| compound | symmetry | theory | formation energy per atom [eV per atom] |
|---|---|---|---|
| Bi₃AsTe₃ | R3m, no. 160 | HSE06+D3 | -0.17 |
| La₆BO₆N₃ | Cmcm, no. 63 | r²SCAN | -2.91 |
| AgIn₂AsS₂ | I-4m2, no. 119 | r²SCAN | -0.49 |
| hafnium titanium nitride HfTi₂N₃ | Immm, no. 71 | r²SCAN | -1.90 |